Crystal & Theory & Remark & Result \\
\hline
Co(PF2)(PF3)2(ads) → Co(PF3)2(ads) + PF2(ads) on mixed-terminated (Al/Co) CoAl(110) & rev-vdW-DF2 & this method puts whole depositions too far uphill; the program warned about an electronic state & ΔEr (each adsorbed species calculated separately) -0.02 eV \\
one HF molecule on free-standing monolayer h-BN with a triangular nine-atom hole (six B and three N) whose 9 rim atoms each carry one H & r²SCAN+rVV10 & r2SCAN+rVV10 missed its lab check on the few such cases measured; a lower path may be missing & barrier to pass through the sheet from its deepest physisorption well 0.36 eV; energy needed to climb from the intrapore minimum to the highest point on the way through 0.36 eV \\